Calculated properties

[ωB97M-V//r2SCAN+rVV10] OH-covered amorphous SiO₂ (4.1 nm⁻²), etch step (*O)3Si(OH) + HCl(g) + H2O(g) → (*O)3SiCl + H2O(g) + H2O(g) (HCl replacing OH, with H2O as the proton's relay), at a site where one Si atom starts bonded to O at 1.59, O at 1.61, O at 1.64, O at 1.65 Å, 1.45 nm² cell (remark: not checked against measurements; a proton is already shared or passed in the adsorbed state; one patch of a glass that a learned potential made; one site of one small amorphous model; the surface is metastable, as it has a lower form): initial-state coadsorption energy E_coads for both molecules (negative values indicate binding) = -1.01 eV